Relaxed structures from a DFT study of Be on Al's site next to O on N's site in AlN (P63mc)

They can include metastable forms and reference structures, such as a clean host or a free molecule. Learned potentials proposed many of the starting structures, and made any amorphous part.

A periodic cell (Al79BeN79O), relaxed in HSE06:
160
Lattice="-12.419 0 0 6.2095 -5.3776 9.9362 -1.5524 13.4439 0" pbc="T T T"
Al -12.386 1.752 0.006
Al -9.312 1.785 0.003
Al -6.203 1.797 0.004
Al -10.867 4.478 0.001
Al -7.764 4.482 0.002
Al -4.654 4.479 0
Al -9.323 7.181 0.001
Al -6.216 7.167 -0.001
Al -10.89 9.908 0.009
Al -7.774 9.861 0.001
Al -6.221 12.548 0.001
Al -9.323 12.555 0.004
Be -12.116 12.724 0.145
N -10.845 -0.884 1.829
N -7.749 -0.891 1.904
N -4.65 -0.897 1.899
N -1.537 -0.905 1.871
N -9.303 1.799 1.903
N -6.201 1.797 1.902
N -3.098 1.79 1.895
N 0.002 1.792 1.901
N -10.866 4.484 1.9
N -7.759 4.484 1.901
N -4.653 4.483 1.898
N -1.551 4.482 1.898
N -9.316 7.173 1.9
N -6.211 7.17 1.898
N -3.105 7.174 1.896
N -0.004 7.177 1.895
N -10.867 9.862 1.904
N -7.761 9.859 1.899
N -4.659 9.857 1.893
N -1.554 9.876 1.871
Al -10.86 0.887 2.461
Al -7.755 0.9 2.486
Al -4.652 0.896 2.485
Al -1.545 0.893 2.477
Al -9.313 3.587 2.485
Al -6.206 3.589 2.488
Al -3.103 3.585 2.485
Al 0.001 3.583 2.481
Al -10.87 6.278 2.482
Al -7.764 6.276 2.486
Al -4.658 6.276 2.486
Al -1.555 6.275 2.484
Al -9.316 8.967 2.486
Al -6.211 8.962 2.486
Al -3.105 8.969 2.481
Al -0.001 8.971 2.477
Al -4.649 11.647 2.48
Al -10.871 11.663 2.463
Al -7.758 11.651 2.488
Al -1.514 11.674 2.451
N -9.313 -1.788 4.372
N -6.204 -1.797 4.388
N -3.099 -1.795 4.379
N 0.009 -1.786 4.358
N -7.757 0.897 4.385
N -4.655 0.896 4.384
N -1.554 0.893 4.376
N 1.554 0.895 4.37
N -9.316 3.587 4.385
N -6.208 3.589 4.389
N -3.109 3.587 4.385
N -0.004 3.585 4.381
N -7.767 6.274 4.387
N -4.661 6.278 4.383
N -1.559 6.276 4.383
N 1.546 6.277 4.383
N -9.312 8.964 4.388
N -6.208 8.959 4.383
N -3.103 8.966 4.379
N -0.004 8.967 4.375
Al -7.759 -0.898 4.964
Al -4.652 -0.898 4.97
Al -1.546 -0.899 4.962
Al 1.557 -0.894 4.962
Al -9.315 1.789 4.961
Al -6.206 1.793 4.97
Al -3.104 1.793 4.969
Al 0.002 1.789 4.959
Al -7.764 4.48 4.968
Al -4.657 4.491 4.98
Al -1.556 4.482 4.968
Al 1.547 4.481 4.965
Al -9.32 7.172 4.966
Al -6.213 7.17 4.976
Al -3.111 7.173 4.975
Al -0.008 7.174 4.965
Al -7.755 9.855 4.979
Al -4.659 9.856 4.975
Al -1.552 9.867 4.962
Al 1.551 9.864 4.96
N -6.197 -3.597 6.881
N -3.111 -3.595 6.875
N 0 -3.582 6.861
N 3.106 -3.587 6.862
N -7.756 -0.902 6.866
N -4.655 -0.898 6.868
N -1.552 -0.899 6.862
N 1.554 -0.899 6.862
N -6.209 1.795 6.869
N -3.107 1.797 6.868
N -0.003 1.789 6.86
N 3.103 1.787 6.862
N -7.769 4.479 6.873
N -4.663 4.498 6.881
N -1.559 4.483 6.867
N 1.545 4.479 6.864
N -9.322 7.166 6.872
N -6.234 7.157 6.876
N -3.12 7.172 6.875
N -0.01 7.172 6.863
Al 3.107 -1.794 7.449
Al -7.761 0.892 7.449
Al 1.549 0.893 7.448
Al -6.209 3.587 7.449
Al -0.01 3.582 7.448
Al 3.093 3.577 7.446
Al -7.777 6.267 7.427
Al 1.537 6.27 7.447
Al -0.002 8.965 7.449
Al 3.107 8.964 7.446
Al -6.204 -1.802 7.457
Al -3.105 -1.799 7.454
Al 0.001 -1.791 7.453
Al -4.657 0.895 7.453
Al -1.556 0.895 7.451
Al -3.114 3.593 7.459
Al -4.682 6.294 7.503
Al -1.565 6.276 7.453
Al -6.205 8.934 7.502
Al -3.104 8.965 7.458
N 1.558 -4.481 9.349
N 4.671 -4.502 9.344
N 3.11 -1.798 9.348
N -1.561 0.899 9.35
N 1.548 0.893 9.347
N 4.658 0.893 9.349
N -6.224 3.607 9.347
N -0.013 3.582 9.347
N 3.091 3.577 9.345
O 4.485 6.176 9.275
N 1.537 6.268 9.346
N -4.631 -4.551 9.394
N -1.54 -4.473 9.354
N -6.202 -1.815 9.355
N -3.105 -1.795 9.352
N 0.002 -1.789 9.35
N -4.663 0.899 9.352
N -3.127 3.602 9.356
N -4.707 6.332 9.395
N -1.562 6.276 9.351
Al 3.115 -3.59 9.934
Al 4.666 -0.906 9.935
Al -6.213 1.8 9.933
Al 3.1 1.783 9.935
Al 1.537 4.474 9.933
Al 4.637 4.459 9.927
Al 3.075 7.167 9.927

A periodic cell (Al79BeN79O), relaxed in DD-r2SCAN (23.6% exact exchange):
160
Lattice="-12.3744 0 0 6.1872 -5.3583 9.9012 -1.5468 13.3956 0" pbc="T T T"
Al -12.343 1.745 0.007
Al -9.278 1.779 0.004
Al -6.181 1.79 0.004
Al -10.829 4.462 0.002
Al -7.736 4.466 0.002
Al -4.638 4.462 0.001
Al -1.539 4.456 0
Al -6.194 7.141 0
Al -3.098 7.135 -0.001
Al -9.29 7.155 0.002
Al -7.746 9.826 0.002
Al -10.851 9.871 0.009
Al -9.29 12.509 0.005
Al -6.198 12.503 0.001
Be -12.076 12.676 0.143
N -10.807 -0.882 1.826
N -7.722 -0.888 1.897
N -4.634 -0.894 1.892
N -1.532 -0.902 1.865
N -9.271 1.792 1.897
N -6.179 1.79 1.896
N -3.087 1.783 1.889
N 0.002 1.785 1.895
N -10.828 4.468 1.894
N -7.732 4.467 1.895
N -4.637 4.467 1.892
N -1.546 4.466 1.891
N -9.283 7.147 1.894
N -6.189 7.143 1.891
N -3.094 7.148 1.89
N -0.005 7.15 1.889
N -10.829 9.825 1.897
N -7.734 9.824 1.893
N -4.643 9.821 1.887
N -1.549 9.84 1.865
Al -1.51 11.631 2.444
Al -10.822 0.884 2.453
Al -7.727 0.896 2.478
Al -4.636 0.893 2.477
Al -1.54 0.89 2.469
Al -9.28 3.574 2.477
Al -6.184 3.575 2.48
Al -3.092 3.571 2.477
Al 0 3.57 2.473
Al -10.831 6.255 2.474
Al -7.737 6.253 2.477
Al -4.641 6.253 2.478
Al -1.55 6.252 2.475
Al -9.283 8.935 2.477
Al -6.189 8.929 2.478
Al -3.095 8.937 2.472
Al -0.001 8.938 2.469
Al -10.832 11.62 2.455
Al -7.73 11.609 2.48
Al -4.633 11.605 2.472
N 0.008 -1.781 4.344
N -9.279 -1.783 4.358
N -6.182 -1.791 4.372
N -3.088 -1.789 4.364
N -7.73 0.894 4.37
N -4.638 0.892 4.369
N -1.549 0.889 4.361
N 1.548 0.891 4.356
N -9.283 3.574 4.37
N -6.186 3.576 4.374
N -3.098 3.574 4.369
N -0.004 3.572 4.366
N -7.739 6.251 4.372
N -4.645 6.255 4.368
N -1.554 6.253 4.368
N 1.541 6.254 4.368
N -9.279 8.931 4.372
N -6.186 8.927 4.368
N -3.093 8.934 4.364
N -0.005 8.934 4.36
Al -7.731 -0.896 4.948
Al -1.541 -0.896 4.946
Al 1.551 -0.891 4.945
Al -9.282 1.783 4.944
Al 0.001 1.782 4.942
Al 1.541 4.465 4.948
Al -9.287 7.145 4.95
Al -0.008 7.148 4.948
Al -1.547 9.831 4.945
Al 1.545 9.828 4.943
Al -4.636 -0.895 4.953
Al -6.185 1.786 4.953
Al -3.093 1.786 4.952
Al -7.737 4.464 4.951
Al -4.641 4.474 4.962
Al -1.551 4.466 4.952
Al -6.191 7.143 4.959
Al -3.101 7.147 4.958
Al -7.728 9.819 4.962
Al -4.643 9.82 4.958
N -0.001 -3.569 6.837
N 3.094 -3.574 6.838
N -7.729 -0.899 6.842
N -4.638 -0.895 6.844
N -1.547 -0.896 6.839
N 1.548 -0.896 6.838
N -6.187 1.788 6.845
N -3.096 1.79 6.844
N -0.003 1.782 6.837
N 3.092 1.781 6.838
N -7.741 4.463 6.85
N -1.554 4.466 6.843
N 1.539 4.462 6.84
N -9.289 7.14 6.849
N -0.01 7.146 6.84
N -6.176 -3.585 6.857
N -3.1 -3.582 6.851
N -4.647 4.481 6.857
N -6.212 7.131 6.852
N -3.109 7.146 6.851
Al -6.182 -1.795 7.431
Al -3.094 -1.792 7.428
Al 0 -1.785 7.427
Al 3.095 -1.788 7.423
Al -7.734 0.889 7.423
Al -4.641 0.892 7.428
Al -1.551 0.892 7.425
Al 1.543 0.89 7.423
Al -6.187 3.574 7.424
Al -3.103 3.579 7.433
Al -0.01 3.569 7.423
Al 3.082 3.564 7.421
Al -7.749 6.244 7.402
Al 1.531 6.247 7.422
Al -1.559 6.253 7.427
Al -3.093 8.933 7.432
Al -0.002 8.932 7.424
Al 3.095 8.931 7.421
Al -4.665 6.27 7.476
Al -6.183 8.902 7.475
O 4.468 6.153 9.242
N -1.535 -4.458 9.321
N 1.552 -4.465 9.316
N 4.654 -4.487 9.312
N -6.18 -1.808 9.323
N -3.094 -1.788 9.319
N 0.001 -1.783 9.318
N 3.098 -1.792 9.316
N -4.647 0.896 9.319
N -1.556 0.896 9.317
N 1.542 0.89 9.315
N 4.641 0.89 9.316
N -6.202 3.594 9.314
N -3.116 3.588 9.324
N -0.013 3.569 9.315
N 3.08 3.564 9.313
N 1.533 6.245 9.314
N -1.556 6.253 9.318
N -4.616 -4.531 9.36
N -4.688 6.306 9.361
Al 3.103 -3.578 9.899
Al -6.191 1.793 9.899
Al 4.621 4.443 9.893
Al 1.531 4.457 9.899
Al 3.065 7.141 9.892

A periodic cell (Al79BeN79O), relaxed in r2SCAN:
160
Lattice="-12.4284 0 0 6.2142 -5.3816 9.9578 -1.5535 13.4541 0" pbc="T T T"
Al -12.397 1.753 0.008
Al -9.32 1.786 0.005
Al -6.209 1.798 0.005
Al -10.876 4.481 0.002
Al -7.77 4.485 0.003
Al -4.658 4.482 0.002
Al -1.545 4.475 0.001
Al -9.33 7.186 0.003
Al -6.221 7.172 0.001
Al -3.112 7.166 0
Al -10.898 9.914 0.01
Al -7.78 9.868 0.003
Al -9.331 12.564 0.005
Al -6.225 12.557 0.002
Be -12.131 12.73 0.143
N -10.854 -0.885 1.834
N -7.756 -0.892 1.907
N -4.654 -0.898 1.902
N -1.539 -0.906 1.875
N -9.311 1.8 1.906
N -6.206 1.798 1.905
N -3.101 1.791 1.899
N 0.002 1.793 1.905
N -10.875 4.487 1.903
N -7.766 4.487 1.905
N -4.657 4.486 1.902
N -1.553 4.485 1.901
N -9.323 7.178 1.904
N -6.216 7.175 1.901
N -3.108 7.179 1.9
N -0.005 7.181 1.899
N -10.876 9.868 1.907
N -7.768 9.866 1.903
N -4.663 9.864 1.897
N -1.556 9.883 1.875
Al -10.869 0.887 2.468
Al -7.761 0.9 2.493
Al -4.656 0.896 2.492
Al -1.547 0.894 2.484
Al -9.32 3.589 2.492
Al -6.211 3.591 2.495
Al -3.106 3.587 2.492
Al 0 3.585 2.488
Al -10.879 6.282 2.489
Al -7.77 6.28 2.492
Al -4.662 6.281 2.493
Al -1.556 6.28 2.49
Al -9.323 8.974 2.492
Al -6.217 8.968 2.493
Al -3.108 8.976 2.488
Al -0.001 8.977 2.484
Al -10.88 11.671 2.47
Al -7.764 11.66 2.495
Al -4.654 11.656 2.487
Al -1.516 11.682 2.457
N -9.32 -1.79 4.382
N -6.209 -1.798 4.396
N -3.102 -1.796 4.388
N 0.008 -1.788 4.368
N -7.764 0.898 4.394
N -4.659 0.896 4.393
N -1.555 0.893 4.385
N 1.555 0.895 4.38
N -9.323 3.589 4.394
N -6.213 3.591 4.398
N -3.112 3.589 4.394
N -0.004 3.588 4.39
N -7.773 6.278 4.396
N -4.665 6.283 4.393
N -1.56 6.281 4.392
N 1.547 6.281 4.392
N -9.32 8.971 4.396
N -6.213 8.966 4.393
N -3.106 8.973 4.388
N -0.004 8.973 4.384
Al -7.765 -0.899 4.977
Al -4.657 -0.899 4.982
Al -1.547 -0.9 4.975
Al 1.558 -0.895 4.974
Al -9.323 1.79 4.973
Al -6.212 1.794 4.982
Al -3.106 1.794 4.981
Al 0.001 1.79 4.971
Al -7.771 4.483 4.98
Al -4.661 4.493 4.992
Al -1.557 4.485 4.981
Al 1.548 4.484 4.977
Al -9.327 7.177 4.979
Al -6.218 7.175 4.988
Al -3.114 7.178 4.988
Al -0.008 7.179 4.977
Al -7.761 9.862 4.991
Al -4.663 9.863 4.988
Al -1.554 9.874 4.974
Al 1.552 9.871 4.972
N -6.203 -3.6 6.895
N -3.114 -3.598 6.889
N -0.001 -3.585 6.875
N 3.108 -3.59 6.876
N -7.763 -0.903 6.88
N -4.659 -0.899 6.882
N -1.554 -0.9 6.877
N 1.555 -0.9 6.876
N -6.214 1.796 6.883
N -3.11 1.798 6.882
N -0.003 1.79 6.875
N 3.105 1.788 6.876
N -7.775 4.482 6.888
N -4.667 4.5 6.895
N -1.56 4.486 6.881
N 1.546 4.482 6.879
N -9.329 7.171 6.887
N -6.238 7.163 6.891
N -3.123 7.177 6.889
N -0.01 7.177 6.878
Al -7.783 6.271 7.444
Al -6.209 -1.803 7.475
Al -3.108 -1.8 7.472
Al 0 -1.793 7.47
Al 3.109 -1.795 7.467
Al -7.768 0.893 7.467
Al -4.661 0.896 7.471
Al -1.558 0.896 7.468
Al 1.55 0.894 7.466
Al -6.214 3.59 7.467
Al -3.116 3.595 7.476
Al -0.01 3.584 7.466
Al 3.096 3.579 7.464
Al -4.686 6.297 7.52
Al -1.566 6.281 7.471
Al 1.538 6.275 7.465
Al -6.21 8.941 7.519
Al -3.107 8.972 7.475
Al -0.002 8.971 7.467
Al 3.109 8.97 7.464
O 4.491 6.182 9.296
N -4.636 -4.552 9.413
N -1.542 -4.477 9.374
N 1.559 -4.485 9.368
N 4.674 -4.506 9.364
N -6.207 -1.816 9.375
N -3.108 -1.796 9.372
N 0.001 -1.791 9.37
N 3.112 -1.799 9.368
N -4.667 0.9 9.371
N -1.562 0.899 9.37
N 1.549 0.894 9.367
N 4.661 0.894 9.369
N -6.229 3.609 9.367
N -3.129 3.604 9.376
N -0.013 3.584 9.367
N 3.094 3.58 9.365
N -4.71 6.334 9.413
N -1.563 6.28 9.37
N 1.539 6.272 9.366
Al 3.116 -3.593 9.957
Al -6.218 1.801 9.957
Al 1.538 4.477 9.957
Al 4.642 4.462 9.951
Al 3.077 7.173 9.951

A periodic cell (Al159BeN159O), relaxed in r2SCAN:
320
Lattice="-12.4284 0 -9.9578 -6.2142 0 14.9367 7.7677 13.4541 -4.9789" pbc="T T T"
Al -6.212 8.971 -12.445
Al -4.66 11.662 -12.445
N -7.768 6.278 -10.546
N -6.212 8.97 -10.544
N -4.661 11.661 -10.544
N -1.554 11.654 -10.542
Al -7.771 4.484 -9.959
Al -9.324 7.176 -9.963
Al -6.217 7.176 -9.958
Al -7.767 9.869 -9.956
Al -4.66 9.867 -9.956
Al -6.214 12.56 -9.956
Al -3.105 12.555 -9.954
Al -0.001 12.553 -9.953
N -12.429 1.797 -8.058
N -9.323 1.793 -8.058
N -10.878 4.486 -8.062
N -7.772 4.484 -8.058
N -9.325 7.176 -8.06
N -6.219 7.176 -8.058
N -3.113 7.171 -8.05
N -7.767 9.869 -8.056
N -4.659 9.865 -8.055
N -6.213 12.56 -8.055
N -3.103 12.552 -8.053
N 0 12.553 -8.054
N -1.542 9.854 -8.042
Al -10.876 0.897 -7.467
Al -9.326 3.588 -7.47
Al -6.222 3.584 -7.47
Al -7.774 6.278 -7.47
Al -4.672 6.274 -7.471
Al -9.323 8.97 -7.471
Al -6.215 8.97 -7.468
Al -3.104 8.97 -7.47
Al -1.549 11.65 -7.46
Al -7.768 11.663 -7.467
Al -4.66 11.66 -7.467
Al 1.552 11.653 -7.464
Al 0.004 8.94 -7.417
N -10.877 0.895 -5.566
N -7.771 0.893 -5.567
N -12.432 3.589 -5.568
N -9.326 3.586 -5.569
N -6.223 3.583 -5.57
O -1.722 6.182 -5.642
N -10.878 6.279 -5.569
N -7.773 6.277 -5.569
N -4.673 6.272 -5.571
N -3.094 8.947 -5.572
N -9.321 8.97 -5.569
N -6.212 8.968 -5.568
N -1.547 11.635 -5.561
N -7.768 11.663 -5.567
N -4.658 11.655 -5.567
N 1.554 11.656 -5.565
N 4.663 11.664 -5.567
N 0.024 8.901 -5.524
Al -12.429 1.795 -4.977
Al -9.324 1.792 -4.977
Al -6.219 1.789 -4.978
Al -10.878 4.485 -4.978
Al -7.774 4.483 -4.979
Al -4.674 4.478 -4.98
Al -9.326 7.177 -4.979
Al -6.224 7.175 -4.979
Al -3.135 7.173 -4.987
Al -1.522 9.824 -4.97
Al -7.767 9.868 -4.98
Al -4.654 9.86 -4.981
Al 1.555 9.858 -4.974
Al -3.099 12.545 -4.978
Al 0 12.549 -4.976
Al -6.213 12.558 -4.979
Al 3.107 12.556 -4.977
Al 6.215 12.56 -4.977
Be 0.299 7.349 -4.836
N -12.428 1.794 -3.077
N -9.322 1.792 -3.077
N -6.216 1.792 -3.078
N -3.108 1.797 -3.079
N -10.877 4.485 -3.077
N -7.77 4.484 -3.079
N -4.664 4.483 -3.083
N -1.556 4.502 -3.105
N -9.322 7.176 -3.078
N -6.212 7.174 -3.08
N -3.094 7.166 -3.106
N 0.02 7.188 -3.146
N 3.116 7.181 -3.074
N -10.875 9.868 -3.079
N -7.767 9.866 -3.08
N -4.657 9.86 -3.082
N -1.552 9.864 -3.074
N 1.563 9.873 -3.073
N 4.667 9.871 -3.075
N -9.322 12.56 -3.079
N -6.213 12.556 -3.079
N -3.106 12.554 -3.078
N 0.001 12.557 -3.076
N 3.109 12.561 -3.077
N 6.216 12.561 -3.077
Al -13.984 0.901 -2.487
Al -10.875 0.894 -2.487
Al -7.769 0.893 -2.487
Al -4.662 0.896 -2.488
Al -12.431 3.589 -2.487
Al -9.324 3.587 -2.488
Al -6.218 3.586 -2.488
Al -3.107 3.595 -2.495
Al -0.001 3.596 -2.496
Al -10.878 6.279 -2.487
Al -7.768 6.278 -2.489
Al -4.655 6.276 -2.495
Al -1.516 6.301 -2.522
Al 1.547 6.29 -2.51
Al -9.321 8.97 -2.489
Al -6.213 8.969 -2.491
Al -3.1 8.966 -2.496
Al 0.006 8.96 -2.51
Al 3.112 8.973 -2.487
Al -7.768 11.661 -2.49
Al -4.659 11.657 -2.491
Al -1.552 11.656 -2.49
Al 1.556 11.661 -2.487
Al 4.663 11.664 -2.487
N -13.987 0.901 -0.587
N -10.875 0.89 -0.587
N -7.769 0.892 -0.586
N -4.661 0.898 -0.588
N -1.554 0.9 -0.59
N -12.433 3.588 -0.586
N -9.323 3.586 -0.587
N -6.215 3.587 -0.589
N -3.105 3.592 -0.596
N -0.005 3.592 -0.596
N -10.876 6.279 -0.587
N -7.768 6.277 -0.589
N -4.656 6.28 -0.596
N -1.546 6.284 -0.612
N 1.552 6.282 -0.599
N -12.425 8.971 -0.587
N -9.32 8.969 -0.589
N -6.214 8.968 -0.591
N -3.107 8.965 -0.597
N 0.003 8.968 -0.599
N 3.11 8.972 -0.587
N -10.874 11.662 -0.588
N -7.768 11.66 -0.59
N -4.661 11.657 -0.591
N -1.553 11.659 -0.589
N 1.555 11.663 -0.587
N 4.662 11.663 -0.586
Al -15.541 1.807 0.001
Al -12.429 1.792 0.001
Al -9.322 1.79 0.002
Al -6.216 1.792 0.002
Al -3.107 1.797 -0.001
Al -0.001 1.798 -0.002
Al -13.989 4.489 0.003
Al -10.878 4.484 0.002
Al -7.769 4.484 0.002
Al -4.66 4.486 -0.002
Al -1.553 4.493 -0.006
Al 1.551 4.49 -0.008
Al -12.431 7.177 0.002
Al -9.322 7.176 0.002
Al -6.212 7.175 -0.002
Al -3.101 7.174 -0.006
Al 0.003 7.179 -0.005
Al -10.872 9.867 0.002
Al -7.767 9.866 0.001
Al -4.659 9.863 -0.001
Al -1.551 9.863 -0.007
Al 1.553 9.867 -0.005
Al -9.321 12.559 0.001
Al -6.214 12.555 0
Al -3.108 12.554 0
Al 0 12.557 0
Al 3.108 12.56 0.002
N -15.537 1.796 1.901
N -12.429 1.792 1.901
N -9.322 1.793 1.902
N -6.215 1.796 1.903
N -3.107 1.799 1.9
N -13.982 4.486 1.902
N -10.875 4.484 1.903
N -7.768 4.484 1.903
N -4.661 4.486 1.898
N -1.555 4.489 1.896
N -12.426 7.177 1.903
N -9.321 7.176 1.904
N -6.214 7.174 1.899
N -3.106 7.174 1.895
N -0.002 7.176 1.897
N -10.871 9.867 1.904
N -7.766 9.865 1.902
N -4.66 9.863 1.899
N -1.555 9.865 1.896
N 1.552 9.868 1.898
N -9.32 12.557 1.902
N -6.215 12.554 1.902
N -3.109 12.554 1.9
N -0.001 12.558 1.901
N 3.107 12.561 1.902
Al -17.091 0.901 2.488
Al -13.984 0.896 2.489
Al -10.876 0.894 2.489
Al -7.768 0.896 2.491
Al -4.66 0.9 2.491
Al -1.554 0.901 2.491
Al -15.539 3.591 2.488
Al -12.431 3.587 2.489
Al -9.322 3.586 2.49
Al -6.213 3.589 2.493
Al -3.108 3.592 2.491
Al -0.002 3.591 2.488
Al -13.982 6.28 2.491
Al -10.875 6.278 2.491
Al -7.767 6.278 2.491
Al -4.66 6.28 2.491
Al -1.555 6.281 2.492
Al 1.551 6.28 2.488
Al -9.319 8.97 2.494
Al -6.213 8.967 2.492
Al -3.107 8.967 2.491
Al -0.001 8.97 2.488
Al -7.768 11.657 2.493
Al -4.662 11.655 2.492
Al -1.554 11.658 2.488
Al 1.553 11.661 2.489
N -17.092 0.899 4.389
N -13.984 0.895 4.39
N -10.877 0.894 4.39
N -7.768 0.898 4.391
N -4.66 0.9 4.392
N -1.555 0.9 4.392
N -15.538 3.588 4.389
N -12.431 3.586 4.39
N -9.323 3.586 4.392
N -6.214 3.591 4.396
N -3.111 3.593 4.393
N -10.876 6.278 4.393
N -7.771 6.277 4.394
N -4.664 6.282 4.391
N -1.558 6.281 4.393
N -9.319 8.969 4.397
N -6.214 8.964 4.392
N -3.109 8.968 4.393
N 0 8.97 4.389
N -4.663 11.654 4.394
N -1.554 11.66 4.389
N 1.554 11.663 4.389
Al -15.537 1.794 4.978
Al -12.431 1.791 4.978
Al -9.324 1.79 4.978
Al -6.214 1.795 4.98
Al -3.108 1.799 4.982
Al -10.879 4.483 4.977
Al -7.77 4.482 4.979
Al -4.662 4.494 4.991
Al -1.556 4.487 4.983
Al -9.324 7.175 4.979
Al -6.217 7.174 4.987
Al -3.113 7.175 4.991
Al -0.003 7.177 4.981
Al -7.761 9.861 4.992
Al -4.664 9.86 4.99
Al -1.555 9.866 4.981
Al 1.553 9.868 4.979
Al -3.109 12.552 4.981
Al 0 12.559 4.978
Al 3.106 12.563 4.979
N -12.431 1.791 6.879
N -9.325 1.79 6.878
N -6.216 1.798 6.881
N -3.109 1.802 6.883
N -10.881 4.482 6.878
N -7.775 4.483 6.886
N -4.666 4.501 6.894
N -1.556 4.487 6.883
N -6.237 7.163 6.89
N -3.12 7.175 6.891
N -0.004 7.176 6.881
N -4.668 9.855 6.891
N -1.553 9.867 6.88
N -3.109 12.555 6.881
N 0 12.56 6.879
Al -7.781 6.272 7.444
Al -13.985 0.894 7.469
Al -10.879 0.892 7.468
Al -7.769 0.897 7.468
Al -4.661 0.901 7.47
Al -9.332 3.58 7.465
Al -6.213 3.592 7.466
Al -3.114 3.598 7.477
Al -4.684 6.297 7.52
Al -1.561 6.281 7.473
Al -3.106 8.97 7.477
Al 0 8.971 7.471
Al -1.553 11.661 7.47
Al 1.553 11.662 7.469
N -10.88 0.893 9.369
N -7.769 0.901 9.368
N -4.665 0.906 9.369
N -9.334 3.581 9.366
N -6.228 3.612 9.365
N -3.125 3.606 9.376
N -4.709 6.335 9.413
N -1.558 6.282 9.372
N -3.096 8.976 9.374
Al -9.328 1.787 9.958
Al -6.217 1.805 9.956
Al -7.785 4.463 9.95
Al -4.682 4.534 9.966
Al -3.114 7.182 9.962
Al -1.549 9.87 9.962
N -6.218 1.801 11.855
N -4.662 4.488 11.863
Al -7.768 0.9 12.447
